First-principles data

r2SCAN gives an atomically thin sheet of Ge4SeS3 (remark: doubtful: it includes the strain energy of another functional's geometry) an E_mix (reference: GeSe and GeS sheets of the same type) of 3.411 meV atom⁻¹.